DFT results

Crystal  Space group  System  Functional  Substitution energy [eV]
rhombohedral Cu₄SnP₁₀  R3m  O(P) center (site 1 of 4), 1/20 substitution  MACE-MPA-0 (machine-learned potential)  -1.13
monoclinic Ga₅PAs₄  Cm  In(Ga) center (site 3 of 5), 1/15 substitution  PET-OMat-S (machine-learned potential)  0.36